AlN (aluminium nitride) (P6_3mc), decohesion at a (10-10) layer of interstitial lithium atoms, wurtzite-type, 1 Li per 4 planar primitive cells (1.62 at./nm²), electrically neutral cell, fracture through the 1.79 Å gap between atomic planes, Al and N in the outermost layer of each face
functional: r2SCAN+rVV10 on r2SCAN geometries
remark: not checked against measurements
change in the work of rigid separation from the pure host value, per lithium atom: -3.98 eV
peak cohesive stress in unrelaxed cleavage, approximated by the stress at r2SCAN's peak-stress opening: 39.5 GPa
relative shift of the maximum traction from the pure-crystal value, estimated at the opening of maximum traction in r2SCAN: -12.8 %